Computed values

- W (Pm-3n), dissolved Ru: r²SCAN (remark: this method missed its lab check) equilibrium activation energy of diffusion as an interstitial, from its most stable site 7.57 eV
- cubic titanium(IV) carbide (Fm3̄m), Co solute, chemical potentials bounded by the elemental phases or spontaneous vacancy formation, competing compounds not considered: PBEsol on r²SCAN geometries (remark: not checked against measurements) equilibrium activation energy of diffusion as an interstitial, from its most stable site (Ti-rich) 3.44 eV, equilibrium activation energy of diffusion as an interstitial, from its most stable site (C-rich) 4.11 eV
- cubic hafnium(III) nitride (Fm3̄m), Au solute, chemical potentials bounded by the elemental phases or spontaneous vacancy formation, competing compounds not considered: PBEsol on r²SCAN geometries (remark: not checked against measurements) equilibrium activation energy of diffusion as an interstitial, from its most stable site (Hf-rich) 8.62 eV, equilibrium activation energy of diffusion as an interstitial, from its most stable site (N-rich) 9.18 eV
- hexagonal titanium diboride (P6/mmm), Mo solute, chemical potentials bounded by the elemental phases or spontaneous vacancy formation, competing compounds not considered: PBEsol on r²SCAN geometries (remark: not checked against measurements; may not be converged with the cell's size; this route is in doubt) equilibrium activation energy of diffusion as an interstitial, from its most stable site (Ti-rich) 11.79 eV, equilibrium activation energy of diffusion as an interstitial, from its most stable site (B-rich) 15.18 eV
- hexagonal tungsten monocarbide (P6̄m2), Li solute, chemical potentials bounded by the elemental phases or spontaneous vacancy formation, competing compounds not considered: optB86b-vdW on r²SCAN geometries (remark: not checked against measurements) equilibrium activation energy of diffusion as an interstitial, from its most stable site (W-rich) 5.06 eV, equilibrium activation energy of diffusion as an interstitial, from its most stable site (C-rich) 5.06 eV
- cubic elemental tantalum (Im3̄m), Ni solute: optB86b-vdW on r²SCAN geometries (remark: the same calculation in r2SCAN missed its lab check) equilibrium activation energy of diffusion as an interstitial, from its most stable site 2.61 eV
- tetragonal dimolybdenum nitride (I4₁/amd), Co solute, chemical potentials bounded by the elemental phases or spontaneous vacancy formation, competing compounds not considered: PBEsol on r²SCAN geometries (remark: not checked against measurements; the host's order may not be its lowest; the perfect host can distort, which makes this less sure; a lower, rearranged form of the interstitial may be missing; this route is in doubt) equilibrium activation energy of diffusion as an interstitial, from its most stable site (Mo-rich) 3.97 eV, equilibrium activation energy of diffusion as an interstitial, from its most stable site (N-rich) 4.27 eV
- cubic titanium(III) nitride (Fm3̄m), Mo solute, chemical potentials bounded by the elemental phases or spontaneous vacancy formation, competing compounds not considered: optB86b-vdW on r²SCAN geometries (remark: not checked against measurements) equilibrium activation energy of diffusion as an interstitial, from its most stable site (Ti-rich) 9.51 eV, equilibrium activation energy of diffusion as an interstitial, from its most stable site (N-rich) 12.02 eV